DFT results

Compound & Space group & Case & Method & Remark & Result \\
\hline
tetragonal ordered ScVGe0.5Si0.5 & P4mm & - & DFT (PBEsol) & - & density of states within about 0.4 eV of the Fermi level 0.830 states/eV per atom; spin polarisation near the Fermi level 0.36 %; largest spin moment on one atom 0.153 μB \\
trigonal Fr2BiF6 (francium bismuth fluoride) & P-3m1 & - & HSE06 hybrid DFT & - & calculated band gap 0.0 eV \\
tetragonal AgSbTe2 & I41/amd & - & HSE06 hybrid DFT & - & calculated gap between filled and empty levels 0.000 eV \\
WPd3 & I4/mmm & (100) surface, 3.8 Å film & TM & - & work function 5.1 eV \\
Y3IrPd2Al3 & P31m & neutral Y-on-Al antisite, 27-atom cell, from the pure elements & DFT (PBEsol) & - & formation energy 1.2 eV \\
tetragonal ordered TiNiCuIn0.5Al0.5 & P-4m2 & neutral missing Ti atom (14-fold site), 32-site supercell, all Δμ = 0 relative to the elemental phases & PET-OMat-S (machine-learned potential) & - & formation energy 2.1 eV \\
ZrTi4Se10 & P-3m1 & neutral Ti vacancy (site 1 of 2), 45-atom cell, from the pure elements & rVV10 & - & formation energy 5.5 eV \\
orthorhombic ordered Sc0.2In0.6Al0.2N & Imm2 & - & DFT-LDA & - & calculated smallest direct gap 0.704 eV \\
monoclinic Hf3WPd4Si4 (hafnium tungsten palladium silicide) & Pm & - & SevenNet-0 (machine-learned potential) & - & shear modulus (Hill average) 46.12 GPa; Young's modulus (Hill average) 127.7 GPa; highest zone-centre vibration of the computed cell 337.2 cm⁻¹; Poisson's ratio (Hill average) 0.384; longitudinal speed of sound in a polycrystal 4.711 km/s; transverse speed of sound in a polycrystal 2.046 km/s \\
monoclinic ordered Sn0.25Ge0.75O2 & C2 & Al on the Ge site (site 2 of 2), 1 out of 6 & r²SCAN+D3(BJ)-ATM & doubtful: it includes the strain energy of another functional's geometry & substitution energy -0.8 eV \\
trigonal ordered Mg0.5Hg0.5Te & P3m1 & Li on the Mg site, 1 out of 9 & DFT-LDA & doubtful: it includes the strain energy of another functional's geometry & substitution energy 0.8 eV \\
cubic ordered BaTe0.75Se0.25 & Im-3m & - & DFT-LDA & - & electron effective mass 0.20 m_e \\